Relaxed structures from a DFT study of Si on Ga's site next to a vacancy of Ga in GaP (F-43m)

They can include metastable forms and reference structures, such as a clean host or a free molecule. Learned potentials proposed many of the starting structures, and made any amorphous part.

A periodic cell (Ga126P128Si, net moment 2 μB), relaxed in DD-r2SCAN (10.7% exact exchange):
255
Lattice="-10.8878 10.8878 10.8878 10.8878 -10.8878 10.8878 10.8878 10.8878 -10.8878" pbc="T T T"
P 6.801 6.802 -6.802
P 9.526 9.527 -6.809
Ga 13.598 8.173 -5.467
Ga 8.172 13.598 -5.467
Ga 5.436 5.437 -5.439
Ga 8.166 8.166 -5.445
P 6.803 4.082 -4.082
P 4.081 6.804 -4.082
P 9.526 6.807 -4.086
P 14.96 6.809 -4.098
P 6.806 9.527 -4.086
P 6.808 14.961 -4.098
Ga 5.432 2.721 -2.721
Ga 10.885 2.729 -2.728
Ga 2.72 5.433 -2.721
Ga 8.164 5.445 -2.722
Ga 13.607 5.447 -2.728
Ga 5.444 8.164 -2.722
Ga 10.888 8.168 -2.724
Ga 2.729 10.886 -2.728
Ga 8.168 10.889 -2.724
Ga 5.447 13.608 -2.728
P 6.803 1.363 -1.361
P 12.246 1.365 -1.363
P 4.084 4.085 -1.357
P 9.527 4.086 -1.362
P 14.97 4.084 -1.365
P 1.362 6.804 -1.361
P 6.808 6.808 -1.361
P 12.249 6.806 -1.362
P 4.085 9.528 -1.362
P 9.529 9.529 -1.362
P 1.365 12.247 -1.363
P 6.805 12.249 -1.362
P 4.084 14.971 -1.365
P 1.261 1.262 -1.188
Ga 5.439 0.002 0.003
Ga 10.884 0.001 -0.002
Ga 2.69 2.69 -0.048
Ga 8.164 2.723 -0.002
Ga 13.617 2.718 -0.003
Ga 0.001 5.44 0.003
Ga 5.443 5.443 -0.002
Ga 10.89 5.443 0.001
Ga 2.722 8.164 -0.002
Ga 8.168 8.168 0.001
Ga 0 10.885 -0.002
Ga 5.443 10.891 0.001
Ga 2.718 13.617 -0.003
P 6.808 -1.359 1.361
P 12.244 -1.364 1.362
P 1.391 -1.343 1.353
P 14.985 1.345 1.356
P -1.343 1.391 1.353
P 4.092 1.384 1.351
P 9.526 1.363 1.361
P 1.383 4.092 1.351
P 6.81 4.089 1.36
P 12.255 4.081 1.363
P -1.36 6.808 1.361
P 4.088 6.81 1.36
P 9.531 6.807 1.363
P 1.363 9.527 1.361
P 6.806 9.531 1.363
P 4.08 12.255 1.363
P 1.344 14.985 1.356
Ga 2.73 0.029 2.702
Ga 8.166 0.002 2.724
Ga 13.611 -0.003 2.716
Ga 19.104 -0.022 2.667
Ga 0.029 2.731 2.702
Ga 5.448 2.727 2.719
Ga 10.888 2.723 2.722
Ga 16.34 2.719 2.711
Ga 2.727 5.449 2.719
Ga 8.168 5.446 2.722
Ga 13.609 5.447 2.728
Ga 0.002 8.167 2.724
Ga 5.446 8.169 2.722
Ga 10.886 8.168 2.73
Ga 2.722 10.889 2.722
Ga 8.167 10.887 2.73
Ga -0.004 13.611 2.716
Ga 5.447 13.61 2.728
Ga 2.719 16.34 2.711
Ga -0.022 19.105 2.667
P 17.711 1.338 4.041
P 1.337 17.711 4.041
P 6.803 -4.083 4.082
P 12.243 -4.093 4.093
P 4.081 -1.355 4.072
P 9.527 -1.362 4.083
P 14.987 -1.366 4.061
P 1.369 1.37 4.08
P 6.808 1.368 4.087
P 12.252 1.359 4.08
P -1.356 4.081 4.072
P 4.088 4.088 4.084
P 9.529 4.086 4.086
P 14.976 4.078 4.078
P -4.084 6.804 4.082
P 1.368 6.808 4.087
P 6.806 6.807 4.083
P 12.249 6.81 4.094
P -1.362 9.527 4.083
P 4.085 9.53 4.086
P 9.528 9.528 4.093
P -4.093 12.244 4.093
P 6.81 12.25 4.094
P 1.358 12.253 4.08
P -1.367 14.987 4.061
P 4.077 14.977 4.078
Ga 8.167 -2.724 5.443
Ga 13.618 -2.727 5.435
Ga 0.007 0.008 5.435
Ga 5.444 0.004 5.44
Ga 10.89 -0.002 5.442
Ga 16.344 -0.005 5.428
Ga 2.727 2.728 5.443
Ga 13.613 2.721 5.44
Ga 0.003 5.445 5.44
Ga 5.447 5.447 5.443
Ga -2.725 8.167 5.444
Ga 8.164 8.164 5.449
Ga -0.003 10.891 5.442
Ga -2.728 13.619 5.435
Ga 2.72 13.614 5.44
Ga -0.006 16.345 5.428
Ga 10.89 -5.464 5.466
Ga 8.169 2.729 5.45
Ga 10.887 5.449 5.45
Ga 2.728 8.169 5.45
Ga 13.582 8.18 5.484
Ga -5.465 10.89 5.466
Ga 5.448 10.888 5.45
Ga 10.882 10.882 5.478
Ga 8.179 13.582 5.484
P 6.805 -6.805 6.807
P 12.238 -6.831 6.835
P 9.527 -4.083 6.805
P 1.359 -1.36 6.798
P 6.802 -1.362 6.801
P 12.256 -1.363 6.798
P -1.36 1.36 6.798
P 4.084 1.363 6.805
P 9.528 1.359 6.804
P 14.98 1.357 6.792
P 1.362 4.084 6.805
P 6.804 4.093 6.818
P 12.252 4.081 6.803
P -6.806 6.806 6.807
P -1.363 6.803 6.801
P 4.093 6.804 6.818
P 9.53 6.814 6.813
P -4.084 9.527 6.805
P 1.358 9.529 6.804
P 6.813 9.53 6.813
P -6.831 12.238 6.835
P -1.363 12.257 6.798
P 4.081 12.252 6.803
P 1.357 14.981 6.792
P 12.217 9.53 6.865
P 9.53 12.218 6.865
Ga 8.172 -5.447 8.169
Ga 5.438 -2.723 8.159
Ga 10.893 -2.725 8.164
Ga 2.722 0 8.163
Ga 8.166 -0.003 8.164
Ga 0 2.722 8.163
Ga 5.445 2.72 8.168
Ga 10.894 2.717 8.161
Ga -2.723 5.438 8.159
Ga 2.719 5.445 8.168
Ga 8.185 5.449 8.164
Ga 13.608 5.447 8.165
Ga -5.448 8.172 8.169
Ga -0.004 8.166 8.164
Ga 5.449 8.185 8.164
Ga 10.812 8.199 8.242
Ga 8.198 10.813 8.242
Ga -2.726 10.893 8.164
Ga 2.716 10.894 8.161
Ga 5.446 13.608 8.165
Ga 10.936 -8.24 8.252
Ga -8.241 10.936 8.252
P 9.538 -6.805 9.519
P 6.802 -4.082 9.522
P 4.08 -1.362 9.525
P 9.527 -1.363 9.525
P 1.361 1.362 9.526
P 6.802 1.356 9.528
P -1.363 4.081 9.525
P 4.084 4.085 9.528
P 9.525 4.075 9.525
P -4.083 6.803 9.522
P 1.355 6.803 9.528
P 12.244 6.814 9.517
P -6.806 9.539 9.519
P -1.364 9.528 9.525
P 4.075 9.526 9.525
P 6.813 12.245 9.517
P 6.819 6.82 9.569
P 9.542 9.543 9.721
Si 8.175 8.175 10.812
Ga 8.183 -8.168 10.866
Ga 5.445 -5.443 10.885
Ga 2.72 -2.722 10.89
Ga 8.162 -2.722 10.889
Ga 0.001 0.001 10.891
Ga 5.439 -0.003 10.892
Ga -2.722 2.721 10.89
Ga 2.72 2.721 10.894
Ga 8.164 2.713 10.887
Ga -5.444 5.445 10.885
Ga -0.004 5.439 10.892
Ga 5.431 5.432 10.911
Ga 10.886 5.455 10.859
Ga -8.168 8.183 10.866
Ga -2.723 8.162 10.889
Ga 2.713 8.165 10.887
Ga 5.454 10.886 10.859
P 6.813 -6.809 12.242
P 9.524 1.357 12.25
P -6.809 6.813 12.242
P 9.462 6.85 12.182
P 6.85 9.462 12.182
P 4.083 -4.083 12.252
P 1.36 -1.361 12.253
P 6.797 -1.363 12.254
P -1.362 1.36 12.253
P 4.076 1.355 12.254
P -4.084 4.083 12.252
P 1.355 4.076 12.254
P 6.796 4.068 12.251
P -1.363 6.798 12.254
P 4.067 6.797 12.251
Ga 8.168 -5.443 13.605
Ga 5.432 -2.719 13.622
Ga 2.713 -0.001 13.625
Ga 8.158 -0.002 13.615
Ga -0.002 2.714 13.625
Ga 5.432 2.712 13.621
Ga -2.72 5.433 13.622
Ga 2.711 5.433 13.621
Ga 8.139 5.45 13.594
Ga 5.45 8.14 13.594
Ga -5.443 8.168 13.605
Ga -0.002 8.158 13.615
P 4.067 -1.363 14.991
P 1.354 1.354 14.99
P -1.364 4.067 14.991
P 4.075 4.075 14.98
Ga 5.442 -5.443 16.331
Ga -5.444 5.442 16.331
Ga 2.715 2.716 16.355

A periodic cell (Ga126P128Si, charge -1, net moment 1 μB), relaxed in DD-r2SCAN (10.7% exact exchange):
255
Lattice="-10.8878 10.8878 10.8878 10.8878 -10.8878 10.8878 10.8878 10.8878 -10.8878" pbc="T T T"
P 12.099 9.665 -9.611
Ga 10.967 8.215 -8.217
Ga 8.196 10.854 -8.172
P 6.809 6.806 -6.806
P 12.244 6.802 -6.803
P 9.547 9.504 -6.805
P 6.821 12.238 -6.814
Ga 10.893 5.448 -5.448
Ga 8.176 8.168 -5.448
Ga 5.45 10.886 -5.446
P 6.806 4.083 -4.084
P 12.246 4.079 -4.079
P 9.529 6.802 -4.081
P 6.806 9.524 -4.082
P 4.086 12.251 -4.085
Ga 5.435 2.724 -2.724
Ga 10.884 2.719 -2.721
Ga 8.166 5.443 -2.724
Ga 13.622 5.432 -2.724
Ga 5.442 8.161 -2.724
Ga 10.895 8.163 -2.727
Ga 2.722 10.889 -2.723
Ga 8.165 10.891 -2.723
Ga 5.434 13.623 -2.719
P 6.797 1.36 -1.358
P 12.247 1.358 -1.359
P 4.085 4.081 -1.356
P 9.525 4.08 -1.359
P 14.992 4.06 -1.364
P 1.363 6.797 -1.362
P 6.807 6.806 -1.361
P 12.257 6.796 -1.361
P 4.082 9.526 -1.362
P 9.53 9.526 -1.363
P 1.361 12.252 -1.362
P 6.8 12.254 -1.363
P 4.069 14.991 -1.363
P 1.232 1.262 -1.214
Ga 2.68 2.662 -0.074
Ga 5.417 0.003 0.004
Ga 10.882 -0.002 0.002
Ga 8.157 2.721 0.001
Ga 13.614 2.717 -0.001
Ga 0.007 5.429 0.008
Ga 5.442 5.439 -0.006
Ga 10.889 5.44 -0.001
Ga 2.721 8.16 -0.001
Ga 8.169 8.165 -0.004
Ga 0.002 10.89 0.002
Ga 5.441 10.89 -0.003
Ga 2.715 13.624 -0.001
P 14.99 1.356 1.345
P 17.718 4.044 1.333
P 1.385 4.074 1.346
P 6.796 -1.361 1.361
P 12.248 -1.361 1.362
P -1.352 1.364 1.391
P 4.057 1.358 1.359
P 9.523 1.361 1.363
P 6.8 4.084 1.367
P 12.254 4.081 1.361
P -1.358 6.801 1.36
P 4.086 6.805 1.362
P 9.528 6.803 1.361
P 1.363 9.525 1.363
P 6.805 9.528 1.357
P -1.361 12.252 1.361
P 4.079 12.253 1.357
P 1.356 14.987 1.356
Ga 5.429 -2.723 2.722
Ga 10.886 -2.724 2.724
Ga 2.668 -0.071 2.66
Ga 8.157 -0.004 2.72
Ga 13.62 -0.001 2.716
Ga 0.045 2.707 2.713
Ga 5.424 2.705 2.707
Ga 10.887 2.722 2.722
Ga 16.349 2.712 2.717
Ga 2.721 5.435 2.714
Ga 8.163 5.445 2.726
Ga 13.613 5.443 2.726
Ga -0.001 8.164 2.725
Ga 5.445 8.166 2.719
Ga 10.893 8.16 2.722
Ga -2.724 10.892 2.724
Ga 2.722 10.892 2.722
Ga 8.168 10.884 2.718
Ga 0 13.623 2.715
Ga 5.44 13.617 2.717
Ga 2.722 16.348 2.72
P 6.804 -4.083 4.083
P 4.078 -1.357 4.079
P 9.526 -1.36 4.083
P 14.974 -1.363 4.082
P 1.384 1.345 4.081
P 6.8 1.361 4.08
P 12.256 1.363 4.079
P -1.35 4.07 4.074
P 4.084 4.082 4.082
P 9.528 4.086 4.086
P 14.981 4.078 4.078
P 1.365 6.803 4.082
P 6.805 6.817 4.094
P 12.254 6.807 4.089
P -1.365 9.526 4.084
P 4.088 9.527 4.087
P 9.529 9.525 4.079
P -4.087 12.248 4.087
P 1.356 12.252 4.079
P 6.804 12.25 4.074
P -1.363 14.985 4.071
P 4.081 14.973 4.08
Ga 5.443 -5.443 5.441
Ga 2.726 -2.726 5.432
Ga 8.165 -2.723 5.445
Ga 13.611 -2.725 5.444
Ga 0.002 0.002 5.432
Ga 5.438 -0.008 5.436
Ga 10.89 0 5.441
Ga -2.716 2.719 5.44
Ga 2.723 2.713 5.439
Ga 8.162 2.718 5.439
Ga 13.611 2.729 5.446
Ga -5.449 5.448 5.449
Ga 0.002 5.441 5.441
Ga 5.444 5.439 5.442
Ga -2.73 8.164 5.445
Ga 2.72 8.166 5.444
Ga -0.005 10.891 5.443
Ga 5.44 10.907 5.436
Ga -2.721 13.62 5.435
Ga 2.715 13.616 5.437
Ga -5.441 16.332 5.441
Ga 10.892 -5.453 5.451
Ga 10.885 5.452 5.451
Ga 8.188 8.164 5.453
Ga -5.456 10.896 5.459
Ga 10.884 10.86 5.473
Ga 8.156 13.584 5.467
P 6.809 -6.803 6.805
P 4.085 -4.085 6.807
P 9.529 -4.084 6.804
P 14.966 -4.089 6.804
P 1.364 -1.363 6.801
P 6.807 -1.36 6.806
P 12.25 -1.362 6.805
P -1.357 1.361 6.806
P 4.086 1.359 6.806
P 9.529 1.362 6.803
P -4.082 4.083 6.801
P 1.368 4.086 6.805
P 6.805 4.081 6.804
P 12.251 4.094 6.81
P -6.81 6.812 6.811
P -1.364 6.802 6.803
P 4.095 6.817 6.804
P 9.535 6.815 6.819
P -4.092 9.524 6.809
P 1.357 9.526 6.804
P 6.829 9.571 6.826
P -6.82 12.241 6.823
P 4.073 12.248 6.8
P -1.366 12.251 6.803
P 9.485 12.195 6.872
Ga 5.459 13.592 8.143
Ga 10.971 -8.235 8.246
Ga 13.607 -5.466 8.164
Ga 8.179 -5.449 8.171
Ga 5.448 -2.724 8.166
Ga 10.892 -2.727 8.169
Ga 2.722 -0.003 8.161
Ga 8.168 -0.001 8.167
Ga 0.001 2.726 8.165
Ga 5.444 2.719 8.166
Ga 10.886 2.729 8.165
Ga -2.731 5.449 8.169
Ga 2.728 5.448 8.167
Ga 8.166 5.446 8.162
Ga 13.579 5.487 8.185
Ga -5.474 8.189 8.188
Ga -0.006 8.165 8.167
Ga 5.456 8.163 8.185
Ga 10.819 8.253 8.208
Si 8.195 10.812 8.183
Ga -2.732 10.89 8.168
Ga 2.717 10.885 8.167
Ga -8.239 10.967 8.254
P 9.55 -6.811 9.507
P 6.811 -4.086 9.526
P 4.085 -1.362 9.528
P 9.53 -1.362 9.529
P 1.361 1.36 9.526
P 6.805 1.361 9.531
P -1.364 4.085 9.527
P 4.081 4.08 9.529
P 9.529 4.09 9.527
P -4.094 6.812 9.527
P 1.359 6.804 9.528
P 6.808 6.799 9.531
P 12.219 6.864 9.537
P -6.841 9.54 9.54
P -1.367 9.524 9.529
P 4.081 9.524 9.526
P 6.859 12.182 9.464
P 9.534 9.702 9.565
Ga 8.196 8.223 10.811
Ga 8.233 -8.208 10.851
Ga 5.46 -5.458 10.885
Ga 2.729 -2.728 10.888
Ga 8.168 -2.724 10.891
Ga 0.002 -0.002 10.887
Ga 5.441 0.001 10.893
Ga -2.727 2.726 10.889
Ga 2.72 2.719 10.89
Ga 8.168 2.729 10.885
Ga -0.003 5.442 10.892
Ga 5.445 5.442 10.886
Ga -5.465 5.466 10.896
Ga 10.882 5.478 10.884
Ga -2.732 8.164 10.895
Ga 2.72 8.161 10.893
Ga 5.465 10.859 10.886
Ga -8.256 8.262 10.961
P 4.093 -4.094 12.247
P 1.365 -1.364 12.25
P -1.361 1.361 12.247
P -4.09 4.09 12.245
P 6.809 4.088 12.25
P -6.831 6.83 12.239
P 9.531 6.854 12.229
P 6.816 9.51 12.244
P 6.804 -1.362 12.251
P 4.078 1.361 12.258
P 1.357 4.079 12.254
P -1.365 6.798 12.256
P 4.083 6.802 12.25
Ga 8.175 -5.464 13.598
Ga 5.443 -2.724 13.614
Ga 2.714 -0.001 13.626
Ga -0.001 2.715 13.619
Ga 5.447 2.726 13.611
Ga -2.725 5.431 13.623
Ga 2.722 5.441 13.613
Ga 8.182 5.477 13.582
Ga 5.45 8.164 13.608
P 6.808 -4.096 14.963
P 4.081 -1.363 14.978
P 1.345 1.357 14.994
P -1.364 4.062 14.991
P 4.081 4.08 14.973
P 1.358 6.802 14.971
Ga 2.726 2.719 16.347
Ga 2.71 -2.706 16.355
P 1.364 -1.346 17.726
P 1.342 4.064 17.693

A periodic cell (Ga126P128Si, charge -2), relaxed in DD-r2SCAN (10.7% exact exchange):
255
Lattice="-10.8878 10.8878 10.8878 10.8878 -10.8878 10.8878 10.8878 10.8878 -10.8878" pbc="T T T"
P 12.249 6.816 -6.817
P 9.524 9.526 -6.804
Ga 8.164 13.602 -5.455
Ga 8.162 8.161 -5.445
Ga 13.612 8.161 -5.439
Ga 10.885 10.883 -5.442
P 6.798 4.08 -4.081
P 4.079 6.8 -4.08
P 9.525 6.803 -4.082
P 14.972 6.798 -4.085
P 6.802 9.526 -4.084
P 9.524 12.246 -4.083
P 6.806 14.968 -4.089
Ga 10.896 2.722 -2.722
Ga 16.393 2.653 -2.652
Ga 8.162 5.44 -2.72
Ga 13.616 5.436 -2.713
Ga 5.439 8.163 -2.722
Ga 10.884 8.166 -2.716
Ga 8.163 10.886 -2.718
Ga 5.445 13.608 -2.722
Ga 2.718 16.335 -2.718
P 4.058 4.06 -1.359
P 9.528 4.083 -1.361
P 14.974 4.075 -1.37
P 6.795 6.797 -1.359
P 12.247 6.805 -1.36
P 4.08 9.525 -1.36
P 9.522 9.526 -1.356
P 1.361 12.249 -1.362
P 6.803 12.248 -1.357
P 4.083 14.97 -1.362
Ga 16.384 0.083 -0.074
Ga 18.973 2.642 -0.107
Ga 10.897 0.004 -0.002
Ga 2.69 2.692 0.007
Ga 8.166 2.72 0
Ga 13.618 2.727 0.002
Ga 5.427 5.429 0.001
Ga 10.884 5.449 0.008
Ga 16.334 5.419 0
Ga 2.714 8.159 -0.002
Ga 8.156 8.164 0.01
Ga 13.607 8.164 0.007
Ga 5.443 10.883 0.01
Ga 2.726 13.605 0.006
Ga 0.002 16.338 0.003
Ga 5.44 16.332 0.004
Ga 2.709 19.052 -0.02
P 1.334 -1.315 1.335
P 20.454 1.304 1.288
P 17.715 4.056 1.35
P 6.807 -1.362 1.362
P 4.087 1.361 1.361
P 9.529 1.364 1.364
P 14.969 1.354 1.356
P 1.354 4.082 1.354
P 6.806 4.081 1.359
P 12.245 4.086 1.364
P 4.079 6.803 1.36
P 9.525 6.809 1.367
P 14.974 6.798 1.361
P 1.359 9.527 1.36
P 6.803 9.527 1.37
P 12.246 9.525 1.366
P -1.363 12.249 1.362
P 4.085 12.248 1.368
P 9.523 12.249 1.369
P 1.361 14.969 1.362
P 6.799 14.972 1.368
Ga 5.447 -2.727 2.725
Ga 2.724 0.016 2.725
Ga 8.169 0.002 2.724
Ga 13.612 0.01 2.715
Ga 19.056 -0.028 2.687
Ga 0.006 2.692 2.691
Ga 5.446 2.727 2.724
Ga 10.884 2.735 2.733
Ga 16.327 2.721 2.702
Ga 2.718 5.441 2.719
Ga 13.602 5.45 2.728
Ga 8.156 5.454 2.73
Ga -0.003 8.159 2.715
Ga 5.44 8.163 2.737
Ga 10.866 8.188 2.746
Ga 2.731 10.876 2.732
Ga 0.005 13.605 2.727
Ga 5.461 13.59 2.748
Ga -2.719 16.335 2.719
Ga 2.727 16.323 2.728
Ga -0.021 19.052 2.71
Ga 8.163 10.889 2.752
P 4.077 -1.362 4.078
P 9.527 -1.363 4.084
P 14.97 -1.361 4.077
P 1.36 1.361 4.088
P 6.807 1.365 4.086
P 12.244 1.362 4.086
P 17.707 1.358 4.057
P -1.36 4.06 4.058
P 4.083 4.084 4.084
P 9.527 4.1 4.096
P 14.971 4.082 4.081
P -4.081 6.8 4.08
P 1.359 6.803 4.08
P 6.812 6.811 4.088
P 12.241 6.812 4.087
P -1.361 9.525 4.081
P 4.092 9.534 4.093
P 9.519 9.533 4.11
P 1.367 12.248 4.086
P 6.808 12.243 4.111
P -1.362 14.97 4.084
P 4.086 14.966 4.087
Ga 8.167 -2.732 5.444
Ga 13.611 -2.723 5.439
Ga 5.443 0.002 5.444
Ga 10.885 0.002 5.446
Ga 16.339 0 5.427
Ga 2.723 2.727 5.446
Ga 13.605 2.729 5.444
Ga 0 5.429 5.428
Ga 16.326 5.445 5.442
Ga 5.442 5.463 5.443
Ga -2.723 8.163 5.44
Ga 2.736 8.164 5.441
Ga 0.009 10.883 5.444
Ga -2.723 13.608 5.446
Ga 0.003 16.332 5.441
Ga 8.164 2.737 5.451
Ga 10.868 5.485 5.475
Ga 8.085 8.241 5.508
Ga 13.588 8.181 5.455
Ga 5.517 10.816 5.518
Ga 2.747 13.59 5.462
Ga 5.462 16.304 5.463
P 9.524 -4.094 6.805
P 1.361 -1.362 6.808
P 6.802 -1.365 6.803
P 12.247 -1.363 6.804
P 4.085 1.365 6.808
P 9.525 1.365 6.807
P 14.975 1.361 6.797
P 1.358 4.081 6.807
P 6.809 4.101 6.81
P 12.243 4.091 6.805
P -1.359 6.797 6.796
P 4.088 6.811 6.813
P 14.965 6.807 6.802
P 9.52 6.861 6.827
P -4.085 9.526 6.803
P 1.369 9.527 6.804
P 12.219 9.538 6.794
P -1.358 12.248 6.804
P 4.11 12.243 6.808
P 6.807 14.937 6.808
P 1.367 14.972 6.799
P 6.927 9.643 6.928
P 9.395 12.117 6.913
Ga 5.507 8.241 8.086
Ga 8.158 -5.475 8.159
Ga 13.594 -5.457 8.158
Ga 5.443 -2.732 8.168
Ga 10.882 -2.731 8.161
Ga 2.723 0.002 8.17
Ga 8.163 0.001 8.164
Ga 13.611 -0.001 8.162
Ga -0.001 2.721 8.167
Ga 5.45 2.737 8.165
Ga 10.886 2.73 8.169
Ga -2.721 5.44 8.163
Ga 2.73 5.454 8.157
Ga 8.17 5.485 8.171
Ga -5.446 8.161 8.163
Ga 0.009 8.164 8.157
Ga 10.853 8.246 8.234
Ga -2.719 10.886 8.164
Ga 2.752 10.889 8.164
Ga -5.456 13.602 8.165
P 6.912 12.117 9.395
P 9.517 -6.833 9.518
P 6.804 -4.094 9.525
P 12.242 -4.091 9.526
P 4.083 -1.363 9.528
P 9.523 -1.364 9.524
P 1.363 1.364 9.53
P 6.806 1.365 9.526
P -1.362 4.083 9.529
P 4.095 4.101 9.527
P 9.525 4.092 9.526
P -4.083 6.803 9.526
P 1.366 6.809 9.526
P 12.24 6.808 9.518
P 6.826 6.861 9.521
P -6.805 9.526 9.525
P -1.357 9.526 9.523
P 4.109 9.533 9.519
P 9.5 9.691 9.501
P -4.084 12.246 9.525
P 1.368 12.249 9.524
Ga 10.863 -5.467 10.864
Ga 8.16 -2.731 10.883
Ga -0.003 0.004 10.897
Ga 5.445 0.002 10.886
Ga 10.886 -0.003 10.887
Ga -2.723 2.722 10.897
Ga 2.732 2.735 10.885
Ga 8.168 2.73 10.887
Ga 0.007 5.45 10.885
Ga 5.474 5.485 10.869
Ga -2.716 8.166 10.885
Ga 2.745 8.188 10.867
Ga 8.233 8.246 10.854
Si 10.854 10.814 10.855
Ga -5.443 10.883 10.886
P 9.525 -4.091 12.243
P 6.803 -1.363 12.248
P 4.085 1.363 12.245
P 1.363 4.086 12.246
P 6.804 4.092 12.244
P -1.361 6.805 12.248
P 4.086 6.812 12.242
P 9.517 6.808 12.241
P 1.365 9.525 12.247
P 6.794 9.538 12.22
P -6.818 6.816 12.25
Ga 8.157 -5.457 13.595
Ga 5.439 -2.723 13.612
Ga 2.714 0.01 13.612
Ga 8.161 -0.001 13.612
Ga 0.001 2.727 13.619
Ga 5.443 2.729 13.606
Ga -2.714 5.436 13.617
Ga 2.728 5.45 13.603
Ga 0.006 8.164 13.608
Ga 5.454 8.182 13.589
P 4.076 -1.361 14.971
P 1.355 1.355 14.97
P 6.796 1.361 14.975
P -1.37 4.075 14.975
P 4.08 4.082 14.972
P -4.086 6.798 14.973
P 1.361 6.798 14.975
P 6.801 6.807 14.966
Ga 5.426 0 16.34
Ga 2.702 2.721 16.328
Ga -0.001 5.419 16.335
Ga 5.441 5.445 16.327
Ga -0.075 0.083 16.385
Ga -2.653 2.653 16.394
P 4.057 1.358 17.708
P 1.349 4.056 17.716
Ga -0.108 2.642 18.974
Ga 2.686 -0.028 19.057
P 1.287 1.304 20.455
